First-principles data

- VCo2Ni (R-3m): DFT (PBEsol) volume 10.6 Å³/atom
- La4Ni3Sb8 (I-42m): r²SCAN+rVV10 magnetic moment 0.00 μB/atom
- Ca2TaMoO6 (P2_1/c): r²SCAN+U shear modulus 89 GPa, Young's modulus 228 GPa
- SrBi4Ti4O15 (Cmcm), (111) face: r2SCAN meta-GGA surface energy 0.85 J/m2
- V5Se4 (C2/m): r2SCAN meta-GGA plasma frequency along b 0.20 eV, plasma frequency along c 0.27 eV
- Ba8Fe8O21 (P1): r²SCAN+U bulk modulus 102 GPa
- zinc blende CaS: Boltzmann equation in r²SCAN share of the lattice thermal conductivity that is tunnelling between modes at 300 K by the Boltzmann equation in r2SCAN 0.92 %, ratio of the best direction's lattice thermal conductivity to the worst's at 300 K by the Boltzmann equation in r2SCAN 1.00, lattice thermal conductivity in its worst direction at 300 K by the Boltzmann equation in r2SCAN 16.30 W/(m K), mean width of the phonons, as a share of their frequency, at 300 K by the Boltzmann equation in r2SCAN 1.23 %, mean lattice thermal conductivity in r2SCAN at 300 K 16.3 W/(m K)
- RbAu4Sn4 (P42/nmc): r²SCAN+rVV10 density 9.92 g/cm³, energy above competing phases 3 meV/atom, cohesive energy 3.51 eV/atom, states at Fermi level 0.27 per eV per atom